Q: What does Boltzmann equation in r2SCAN give for ZrSnO4 [P2/c] (temperature: 300)?
A: The κl,avg at T = 300 K (r²SCAN) is 12.8 W/mK, the lattice contribution to the thermal conductivity along the least conducting axis at 300 K, calculated by solving the BTE with the r²SCAN functional is 10.25 W/mK, the κph anisotropy ratio (max/min, 300 K, r2SCAN-BTE) is 1.40, the mean phonon Γ/ω at 300 K (r2SCAN BTE) is 1.33 % and the Wigner coherence term as a fraction of the total lattice thermal conductivity at 300 K (r2SCAN, Boltzmann transport) is 2.94 %.

Task: estimate the r²SCAN result for Pt2Cu intermetallic [P63/mmc, No. 194].
Answer: E_f -0.1 eV per atom

Q: What does PBEsol give for the (211) surface of Zr3PtAl2N [Fd-3m]?
A: The E_surf is 2.2 J/m^2.

Q: What does r2SCAN+rVV10 give for type-VIII clathrate Sn (NM calculation)?
A: The calculated bandgap energy is 0.9 eV.
When Sn (α, Fd-3m) is measured, the band gap is 0.0 eV (300 K).

Task: estimate the r²SCAN result for a (001)-oriented surface of Fr2Si4O9 [C2/m, No. 12].
Answer: ionization potential 5.1 eV

Q: What does r²SCAN give for Cu2HgSiSe3S [Cm, No. 8]?
A: The V/N is 22 Å³/atom.

Q: What does HSE06 give for BiSe2 [C2/m]?
A: The calculated direct gap Eg^dir is 1.30 eV.

Task: estimate the r2SCAN+rVV10 result for Cd2In4Sn2AsP7 [Cm, No. 8].
Answer: elastic shear modulus 32 GPa and Young's modulus of elasticity 82 GPa